DFT results

formula & symmetry & method & result & measured \\
\hline
BaAg2Te2 & Pnma & r2SCAN+rVV10 & crystallographic density D_x 6.81 g/cc; E_hull (compound itself excluded from the hull) -23 meV per atom; E_coh 3.63 eV/atom & - \\
VW3 & Pm-3n & r2SCAN & crystallographic density D_x 16.20 g/cc; E_hull (compound itself excluded from the hull) 154 meV per atom; E_coh 7.08 eV/atom; DOS(E_F) 0.87 per eV per atom & - \\
BeZnSb4 & P41 & r2SCAN & crystallographic density D_x 5.39 g/cc; E_hull (compound itself excluded from the hull) 23 meV per atom; E_coh 2.61 eV/atom & - \\
ZrIn2 & I41/amd & r2SCAN & crystallographic density D_x 8.02 g/cc; E_hull (compound itself excluded from the hull) -13 meV per atom; E_coh 3.90 eV/atom; DOS(E_F) 0.32 per eV per atom & - \\
SrPt3Ga6 & P21/m & r2SCAN & crystallographic density D_x 9.49 g/cc; E_hull (compound itself excluded from the hull) 48 meV per atom; E_coh 4.26 eV/atom; DOS(E_F) 0.40 per eV per atom & - \\
Cs3In10Sb7 & Cc & r2SCAN+rVV10 & crystallographic density D_x 5.67 g/cc; E_hull (compound itself excluded from the hull) -4 meV per atom; E_coh 2.78 eV/atom & - \\
K2Sn2O3 & I213 & r2SCAN+rVV10 & crystallographic density D_x 4.26 g/cc; E_hull (compound itself excluded from the hull) -50 meV per atom; E_coh 4.11 eV/atom & K2Sn2O3 (rhombohedral, R-3m): density 3.98 g/cm³ \\
KAgTe & P63/mmc & r2SCAN+rVV10 & crystallographic density D_x 4.95 g/cc; E_hull (compound itself excluded from the hull) -32 meV per atom; E_coh 2.94 eV/atom & - \\
RbNaMgCl4 & Pnma & r2SCAN & crystallographic density D_x 2.04 g/cc; E_hull (compound itself excluded from the hull) 47 meV per atom; E_coh 3.40 eV/atom & - \\
TmRhTe & F-43m & r2SCAN+rVV10 & crystallographic density D_x 10.12 g/cc; E_hull (compound itself excluded from the hull) -79 meV per atom & - \\
Mg2Hf3N5 & R-3m & r2SCAN & crystallographic density D_x 9.66 g/cc; E_hull (compound itself excluded from the hull) 26 meV per atom; E_coh 6.40 eV/atom; DOS(E_F) 0.09 per eV per atom & - \\
HgCdS2 & I-42d & r2SCAN+rVV10 & crystallographic density D_x 6.20 g/cc; E_hull (compound itself excluded from the hull) 26 meV per atom; E_coh 2.53 eV/atom & - \\